Calculated properties

formula; symmetry; case; method; calculated widest gap in the density of states around EF [eV]; calculated gap between the highest occupied and lowest unoccupied levels [eV]
orthorhombic Zn2CdSTe2; Imm2; Br replacing S (Br_{S}), 1 in 5; r2SCAN meta-GGA; 1.207; 0.000